Relaxed structures from a DFT study of In(EtCp) adsorbed on hydroxylated α-Al2O3(0001), with 15.3 bridging OH per nm²

They can include metastable forms and reference structures, such as a clean host or a free molecule. Learned potentials proposed many of the starting structures, and made any amorphous part.

A slab (Al49C7H30InO84), relaxed in r2SCAN+rVV10 with the first 35 atoms held:
171
Lattice="12.5758 0 0 -6.2879 10.891 0 0 0 28" pbc="T T F"
Al 0.001 0 5
Al 8.085 1.556 5
Al 3.594 3.112 5
Al -0.897 4.668 5
Al 7.187 6.224 5
Al 2.696 7.78 5
Al -1.796 9.335 5
O 11.002 0.59 5.137
O 1.299 1.069 5.137
O 3.871 1.453 5.137
O 6.511 2.146 5.137
O 9.383 2.625 5.137
O -0.621 3.009 5.137
O 2.019 3.702 5.137
O 4.892 4.181 5.137
O 7.464 4.565 5.137
O -2.472 5.258 5.137
O 0.401 5.737 5.137
O 2.972 6.121 5.137
O 5.612 6.814 5.137
O -4.091 7.293 5.137
O -1.519 7.677 5.137
O 1.121 8.369 5.137
O 3.994 8.848 5.137
O 6.565 9.233 5.137
O -3.37 9.925 5.137
O -0.498 10.404 5.137
O 2.074 10.789 5.137
Al 5.391 1.038 6.002
Al 0.899 2.594 6.002
Al 8.984 4.149 6.002
Al 4.492 5.705 6.002
Al 0.001 7.261 6.002
Al -4.49 8.817 6.002
Al 3.594 10.373 6.002
Al 2.695 0.519 6.281
Al 10.78 2.075 6.281
Al 6.289 3.631 6.281
Al 1.797 5.187 6.281
Al -2.694 6.743 6.281
Al 5.391 8.299 6.281
Al 0.899 9.854 6.281
O 4.275 0.065 7.28
O 6.789 0.56 7.279
O 9.597 0.933 7.279
O -0.217 1.621 7.279
O 2.297 2.115 7.276
O 5.107 2.489 7.279
O 7.867 3.177 7.282
O 10.381 3.671 7.279
O 0.614 4.045 7.277
O 3.378 4.734 7.279
O 5.891 5.228 7.279
O 8.699 5.601 7.28
O -1.115 6.288 7.281
O 1.399 6.782 7.279
O 4.209 7.157 7.28
O 6.97 7.844 7.282
O -3.092 8.338 7.278
O -0.283 8.712 7.279
O 2.479 9.401 7.281
O 4.992 9.895 7.279
O -4.775 10.267 7.278
Al 3.594 3.111 8.149
Al 0.002 0 8.151
Al 8.086 1.554 8.152
Al -0.897 4.665 8.152
Al 7.188 6.222 8.152
Al 2.697 7.778 8.151
Al -1.796 9.334 8.15
Al 5.385 1.039 8.611
Al 0.896 2.594 8.611
Al 8.98 4.15 8.612
Al 4.49 5.706 8.611
Al -0.002 7.261 8.611
Al -4.494 8.818 8.612
Al 3.591 10.373 8.611
O 8.36 0.121 9.465
O 11.184 0.477 9.469
O 1.109 0.963 9.46
O 3.868 1.677 9.462
O 6.691 2.033 9.475
O 9.195 2.521 9.468
O -0.624 3.232 9.461
O 2.205 3.595 9.456
O 4.706 4.079 9.466
O 7.462 4.789 9.466
O -2.289 5.145 9.47
O 0.212 5.632 9.466
O 2.971 6.345 9.463
O 5.796 6.701 9.471
O 8.299 7.189 9.468
O -1.521 7.9 9.463
O 1.306 8.257 9.467
O 3.807 8.745 9.468
O 6.563 9.455 9.465
O -3.189 9.811 9.469
O -0.683 10.299 9.463
Al 2.693 0.517 10.394
Al 10.782 2.073 10.385
Al 6.287 3.63 10.39
Al 1.798 5.185 10.382
Al -2.693 6.742 10.385
Al 5.391 8.297 10.387
Al 0.899 9.852 10.383
Al 12.555 0.019 10.722
Al 8.062 1.577 10.724
Al 3.566 3.129 10.716
Al -0.919 4.688 10.725
Al 7.165 6.245 10.723
Al 2.673 7.799 10.723
Al -1.817 9.356 10.719
O 6.944 0.44 11.618
H 4.809 0.615 11.635
O 9.604 1.1 11.57
O -0.423 1.542 11.627
O 2.43 2.005 11.579
H 0.339 2.147 11.643
O 5.105 2.664 11.578
O 7.663 3.098 11.632
O -2.041 3.554 11.615
H 8.417 3.711 11.649
O 0.626 4.209 11.555
O 3.168 4.652 11.627
O 6.046 5.111 11.62
H 3.919 5.27 11.649
O 8.707 5.769 11.57
O -1.319 6.21 11.63
O 1.546 6.667 11.606
H -0.56 6.819 11.648
O 4.214 7.321 11.569
O 6.765 7.767 11.632
O -2.934 8.221 11.62
O -0.274 8.879 11.564
O 2.274 9.321 11.631
O 5.143 9.777 11.615
H 3.029 9.933 11.65
O -4.773 10.441 11.579
O -2.219 10.877 11.616
H 7.515 8.386 11.657
H 7.366 0.134 12.425
H -1.63 3.26 12.432
H 6.467 4.816 12.431
H 1.933 6.373 12.434
H -2.508 7.91 12.422
H 5.56 9.485 12.429
H 9.764 1.378 12.472
H 2.726 1.783 12.468
H 5.212 2.996 12.47
H 0.839 4.389 12.469
H 8.871 6.041 12.473
H 4.379 7.591 12.472
H -0.108 9.141 12.469
H -4.613 10.769 12.467
H 5.444 1.154 13.661
H -1.622 9.729 14.011
H -3.846 10.324 14.537
C 2.451 0.509 14.644
C 5.044 0.863 14.638
H 0.278 1.034 14.596
C 3.617 1.319 14.73
C 1.306 1.351 14.687
H -0.015 9.971 14.718
C 1.758 2.685 14.806
C 3.176 2.665 14.841
C -1.069 10.25 14.795
H 3.818 3.534 14.899
H 1.134 3.566 14.855
H 5.646 1.393 15.383
H -1.434 9.898 15.763
In 2.376 1.509 17.041

A slab (Al49C7H30InO84), relaxed in r2SCAN+rVV10 with the first 35 atoms held:
171
Lattice="12.5758 0 0 -6.2879 10.891 0 0 0 28" pbc="T T F"
Al 0.001 0 5
Al 8.085 1.556 5
Al 3.594 3.112 5
Al -0.897 4.668 5
Al 7.187 6.224 5
Al 2.696 7.78 5
Al -1.796 9.335 5
O 11.002 0.59 5.137
O 1.299 1.069 5.137
O 3.871 1.453 5.137
O 6.511 2.146 5.137
O 9.383 2.625 5.137
O -0.621 3.009 5.137
O 2.019 3.702 5.137
O 4.892 4.181 5.137
O 7.464 4.565 5.137
O -2.472 5.258 5.137
O 0.401 5.737 5.137
O 2.972 6.121 5.137
O 5.612 6.814 5.137
O -4.091 7.293 5.137
O -1.519 7.677 5.137
O 1.121 8.369 5.137
O 3.994 8.848 5.137
O 6.565 9.233 5.137
O -3.37 9.925 5.137
O -0.498 10.404 5.137
O 2.074 10.789 5.137
Al 5.391 1.038 6.002
Al 0.899 2.594 6.002
Al 8.984 4.149 6.002
Al 4.492 5.705 6.002
Al 0.001 7.261 6.002
Al -4.49 8.817 6.002
Al 3.594 10.373 6.002
Al 2.696 0.519 6.281
Al 10.78 2.075 6.281
Al 6.289 3.631 6.281
Al 1.797 5.187 6.28
Al -2.694 6.743 6.281
Al 5.391 8.298 6.281
Al 0.899 9.854 6.28
O 4.275 0.065 7.28
O 6.789 0.559 7.277
O 9.599 0.933 7.278
O -0.216 1.621 7.281
O 2.296 2.115 7.277
O 5.106 2.488 7.278
O 7.869 3.177 7.281
O 10.382 3.671 7.279
O 0.614 4.045 7.278
O 3.377 4.734 7.279
O 5.891 5.227 7.279
O 8.699 5.601 7.281
O -1.115 6.289 7.281
O 1.399 6.783 7.278
O 4.209 7.157 7.279
O 6.97 7.845 7.282
O -3.092 8.338 7.279
O -0.283 8.712 7.279
O 2.48 9.4 7.279
O 4.993 9.895 7.279
O -4.774 10.268 7.28
Al 8.086 1.554 8.149
Al 2.697 7.778 8.149
Al 0.003 -0.001 8.152
Al 3.594 3.11 8.151
Al -0.897 4.666 8.15
Al 7.187 6.222 8.154
Al -1.796 9.335 8.152
Al 5.385 1.04 8.612
Al 0.896 2.594 8.611
Al 8.978 4.15 8.613
Al 4.49 5.704 8.611
Al -0.003 7.263 8.61
Al -4.493 8.817 8.613
Al 3.593 10.374 8.61
O 8.363 0.12 9.459
O 11.187 0.478 9.469
O 1.112 0.964 9.468
O 3.864 1.674 9.46
O 6.696 2.033 9.467
O 9.198 2.521 9.467
O -0.622 3.233 9.464
O 2.201 3.591 9.463
O 4.703 4.074 9.461
O 7.46 4.787 9.468
O -2.289 5.146 9.47
O 0.213 5.634 9.465
O 2.971 6.347 9.461
O 5.795 6.701 9.47
O 8.297 7.187 9.469
O -1.521 7.9 9.464
O 1.306 8.258 9.466
O 3.808 8.745 9.467
O 6.565 9.456 9.466
O -3.187 9.813 9.472
O -0.685 10.3 9.464
Al 2.696 0.519 10.394
Al 10.782 2.074 10.386
Al 6.282 3.625 10.394
Al 1.798 5.185 10.38
Al -2.694 6.742 10.387
Al 5.392 8.296 10.386
Al 0.901 9.854 10.378
Al 12.555 0.02 10.722
Al 8.065 1.578 10.718
Al 3.569 3.131 10.721
Al -0.921 4.688 10.721
Al 7.163 6.238 10.727
Al 2.672 7.8 10.719
Al -1.816 9.358 10.723
O 6.949 0.437 11.603
H 4.808 0.623 11.642
O 9.606 1.097 11.566
O -0.42 1.542 11.631
O 2.443 2.001 11.607
H 0.336 2.154 11.648
O 5.109 2.651 11.556
O 7.662 3.094 11.634
O -2.042 3.554 11.613
O 0.62 4.214 11.569
O 3.166 4.659 11.615
O 6.028 5.111 11.602
H 3.928 5.262 11.644
O 8.706 5.766 11.571
O -1.32 6.21 11.63
O 1.55 6.668 11.612
H -0.566 6.824 11.647
O 4.211 7.327 11.575
O 6.764 7.763 11.633
O -2.939 8.224 11.614
O -0.272 8.877 11.564
O 2.274 9.321 11.629
O 5.145 9.777 11.616
H 3.029 9.935 11.646
O -4.769 10.435 11.575
O -2.216 10.878 11.63
H 8.411 3.714 11.653
H 7.518 8.376 11.653
H 7.378 0.132 12.405
H -1.635 3.261 12.431
H 1.969 6.369 12.423
H -2.535 7.933 12.435
H 5.562 9.488 12.431
H 9.778 1.349 12.472
H 2.825 1.776 12.461
H 5.251 2.865 12.482
H 0.785 4.497 12.467
H 6.362 4.812 12.45
H 8.87 6.031 12.475
H 4.365 7.63 12.469
H -0.088 9.122 12.47
H -4.601 10.728 12.471
H 5.66 0.111 13.807
H 7.731 1.538 14.042
H 4.482 5.151 14.531
H 6.603 3.497 14.607
C 5.566 3.204 14.691
H 2.262 3.656 14.734
C 4.446 4.08 14.66
H 1.675 10.804 14.71
C 5.908 0.611 14.751
C 7.411 0.849 14.829
C 5.093 1.868 14.805
C 3.279 3.293 14.761
H 3.015 1.08 14.934
C 3.675 1.934 14.86
H -0.695 10.817 15.545
H 7.696 1.283 15.79
In 4.489 3.088 17.055
